## a Σ9(114) grain boundary in Mo with O for its tight atom
PET-MAD (a learned potential) results
segregation energy normalized by the number of defects: -2.13 eV
grain boundary formation energy: 0.229 J/m2
excess volume Vex: 0.551 angstrom

## Mo Σ5(310) grain boundary with S at both interstitial site 1 and the loose substitutional site
PET-MAD (a learned potential) results
segregation energy normalized by the number of defects: -1.94 eV
excess volume Vex: 1.83 angstrom

## Ga_Ge in the film at the a-Ti0.50(Si,Ge)0.50/Si0.5Ge0.5 interface (wide sample 6, site 24, coordinated by 7 Ti)
r²SCAN (VASP, relaxed) results
segregation energy with respect to a bulk site: -0.158 eV
n-SBH change: 0.0486 eV
added volume ΔV from the dopant: 0.642 Å^3

## oxygen on Re(0001) at -1% strain
BEEF-vdW (VASP, free layers: 2, layers: 4) results
adsorption energy E_ads of O at 1/4 monolayer: -3.32 eV
perpendicular O vibrational frequency at 1/4 ML: 538 cm-1

## oxygen on a monolayer of Co on Ru on Os(0001) at -2% strain
r²SCAN (our DFT code, four layers) results
adsorption energy E_ads of O at 1/4 monolayer: -3.19 eV
adsorption energy of oxygen on increasing the coverage from 1/4 to 1/2 ML: -2.71 eV
work-function change Δφ at 1/4 monolayer: 0.51 eV
perpendicular O vibrational frequency at 1/4 ML: 426 cm-1

## insertion of In(CH3) into the H3Sn–SnH3 bond
MP2 (PySCF) results
barrier to insertion: 67.42 kJ/mol
E(products) − E(reactants): -74.63 kJ/mol
triplet energy of the inserting species relative to its singlet: 200.55 kJ/mol

## As in a void of the film (site 1, with 4 Si as neighbours) at a contact of amorphous Ti0.33Si0.67 on Si, sample 4
PET-MAD (a learned potential, unrelaxed) results
segregation energy with respect to a bulk site: 1.32 eV

## Pt hopping along O-Si⁴⁺-CH2(for O) at a Si(110)/SiO2 interface, model G (around 37: Si-O-Si 158° and 150°) at -0.1% strain
hybrid DFT (HSE06) results
reaction energy ΔE for the diffusion step: -0.629 eV
migration barrier Em: 0.361 eV